First-principles data

C7H9N2O4P (No. 2) by r²SCAN+rVV10 => splitting of the top two valence bands 0.03 eV
Ba12SrCa6 (No. 148) by DFT-r2SCAN => magnetic moment 0.04 μ_B/atom